DFT results

According to HSE06-D3(BJ)//r²SCAN+rVV10, a neutral Be atom on Al's site in clean (11-20) surface of AlN (in-plane supercell area of 1.07 nm²) (remark: r2SCAN+rVV10 missed its lab check; includes a rearrangement of the surface; its electronic state is in doubt) has a segregation energy, L5 → L3, negative if favored of 0.05 eV.
At the HSE06 level, P on O's site in ZrSiO4 (I41/amd) (with the pure elements as reservoirs) (remark: an unsure finite-size correction; not checked against measurements) shows a defect formation energy at the valence band maximum (q = +7) of -9.52 eV.
According to r²SCAN ΔSCF, Y on Hf's site next to interstitial Cu in monoclinic HfO2 (P21/c) (charge +2, atom: O with 1 Cu at 1.82 Å, 2 Hf at 2.18 to 2.19 Å and 1 Y at 2.33 Å, 1.8 Å from the defect) (remark: such values missed their lab check; less sure, as charge may have moved towards the hole) has a ΔEB(O 1s) relative to the same site in the perfect lattice of 1.09 eV, an O 1s binding energy minus its site-averaged value in the defect-free lattice of 0.85 eV and a final-state contribution to the O 1s core-level shift relative to the same site in the perfect crystal of -0.54 eV.
At the HSE06 level, N on O's site next to Sr on Hf's site in HfZrO4 (Pc) (an ordered alloy, in its lowest form at each charge) (remark: the supercell may bias an open shell's anisotropy; not checked against measurements) shows a lowest eigenvalue of the elastic dipole tensor in charge state 0 (positive for lattice expansion) of 17.7 eV, a median of the three elastic dipole tensor eigenvalues for the defect with charge 0 (positive when the crystal tends to expand) of 21.3 eV and a maximum eigenvalue of the elastic dipole tensor Pij for q = 0 (positive = expansive) of 27.8 eV.
At the HSE06 level, C_i-C_i in 4H-SiC (ground-state configuration in each charge state) (remark: not checked against measurements) shows a minimum eigenvalue of the elastic dipole tensor P(q = +2), electron chemical potential at the VBM (positive for a defect that expands the host) of 6.2 eV, an elastic dipole P_mid (intermediate eigenvalue, positive for outward expansion of the crystal), charge +2, EF = VBM of 21.7 eV and a P1 in the +2 charge state for EF = Ev (elastic dipole principal values ordered P1 ≥ P2 ≥ P3, positive for dilatation of the crystal) of 56.2 eV.
At the HSE06 level, the point defect S_O in tetragonal rutile SnO2 (net spin moment: 0 μB for charge +6, 1 μB for charge +5, metastable defect configuration for charge +5) (remark: it has rearranged away from the named sites; one charge is never the lowest (negative U); the same atoms are lower as another defect; an unsure charge correction; one vibration describes it poorly; from an extrapolated curve; such barriers missed their lab check, and real ones can be far lower) shows a Marcus activation energy for electron capture by the defect in charge state +6 of 0.22 eV and a Marcus barrier height for hole trapping at the defect with charge +5 of 0.05 eV.
At the HSE06 on r²SCAN geometries level, a Ga atom (bonded to 4 O; 3.65 Å from the defect) at an O vacancy holding one H (charge -1; as H on metal; the missing O was bonded to 2 In and 1 Ga; nearest metals Zn at 1.6 Å, Ga at 1.7 Å, In at 2.3 Å, In at 2.5 Å and In at 3.7 Å) in amorphous 1:2:1 indium-gallium-zinc oxide (remark: such values missed their lab check; a learned potential made the glass; metals trap two of the electrons, and in HSE06 such forms are almost never as stable as charge +1) shows a gallium-71 quadrupolar coupling C_Q of 10.1 MHz.
At the r²SCAN level, an O atom (bonded to 1 In, 1 Ga and 2 Zn; to 1 In, 1 Ga and 1 Zn without the defect; 3.51 Å from the defect) at an O vacancy (charge +2; the missing O was bonded to 4 In; nearest metals In at 2.2 Å, In at 2.4 Å, In at 2.5 Å, In at 2.8 Å and Zn at 3.3 Å) in amorphous 3:1:1 indium-gallium-zinc oxide (remark: not checked against measurements; a learned potential made the glass; includes a lasting rearrangement of the glass; without the cell's charged background, about 0.2 eV higher per unit of positive charge; with the core hole its sign may differ) shows an initial-state contribution to the O 1s binding energy shift from the average over O atoms in the defect-free film of -0.07 eV and an O 1s binding energy shift in the initial-state approximation, relative to the same atom without the defect of -0.23 eV.
At the r²SCAN ΔSCF on r²SCAN+rVV10 geometries level, a surface Y atom (bonded to 5 O, and to O of the adsorbate; 1.4 Å below the adsorbate-free surface's top heavy atom; one of 3 alike) beside reacted HCOOH (split into CHO2 (on Y) and H (on O)) on bixbyite-phase Y2O3 (111) surface after fluorination (3.1 × 10¹⁴ bridging F atoms/cm²) (adsorbed at a surface density of 0.52 × 10¹⁴ per cm²) (remark: its lab check passed, but had no case like this; its calibration, in a metal, may not carry over; other products may be lower; less sure for a transition metal in a compound) shows an Y 3d5/2 core-level binding energy (CLBE, from the surface's pre-adsorption vacuum level, aligned to one measured peak) of 161.49 eV.
According to B3LYP-D4/C-PCM with no outer waters, aqueous [Ba(C6H5O7)(OH)(H2O)6]²⁻ (distorted bicapped square antiprismatic, singlet, ligand bound by 1 alcohol OH and 2 carboxyl O, protonated at coordinated alcohol O; ligand, in any protonation state: citrate) has a maximum harmonic vibrational wavenumber of 3828 cm⁻¹.
At the HSE06 level, the point defect O_C in C (Fd-3m) (net magnetization 0 μB (q = 0), 1 μB (q = -1)) (remark: the spin is unsure; may be a broken-symmetry spin state; such energies were too low in their lab check) shows a vertical photoluminescence energy for electron capture at charge 0 of 1.06 eV, a Franck-Condon photoionization energy for electron release from charge -1 of 1.35 eV, a vertical emission energy for radiative capture of a hole by the defect in charge state -1 of 3.95 eV and a vertical hole photoionization energy of the defect in charge state 0 of 4.23 eV.
At the HSE06 on r²SCAN geometries level, an In atom (bonded to 5 O; to 6 O without the defect; 2.44 Å from the defect) at an O vacancy holding one H (charge +1; as H on metal; the missing O was bonded to 3 In; nearest metals In at 2.1 Å, In at 2.3 Å, In at 2.4 Å, Zn at 3.1 Å and In at 3.8 Å) in indium zinc oxide (amorphous, 5 In per 1 Zn) (remark: such values missed their lab check, which had only other elements; a learned potential made the glass; the sign means little, as η is near 1) shows a C_Q (e²qQ/h) of ¹¹⁵In of -238 MHz.